Computed values

crystal	system	theory	remark	result
silicon (100) surface in the 2×1 reconstruction with one hydrogen atom at each end of every dimer	etch step (*Si)2(*SiH)CH + F2(g) → (*Si)2CHF + *SiHF (F2 breaking the C-Si dimer bond; C in place of the reacting Si atom), 1.18 nm² cell	r2SCAN+rVV10	its k-points omit Γ, so the gap may be too wide	slab HOMO energy vs. vacuum before the reaction step -5.20 eV; lowest unoccupied level of the slab relative to the vacuum level before reaction -3.56 eV
α-cristobalite SiO2(101) with 4.9 F per nm²	etch step (*O)2SiF2 + CF2(g) → (*O)SiF2-CF2-*O (CF2 inserting into the Si-O back bond; once the site has reacted with 1 HF), 1.63 nm² cell	r2SCAN+rVV10	-	slab HOMO energy vs. vacuum before the reaction step -9.26 eV; lowest unoccupied level of the slab relative to the vacuum level before reaction -2.27 eV; Δμ⊥ per cell (initial surface → TS, outward positive) 0.02 e Å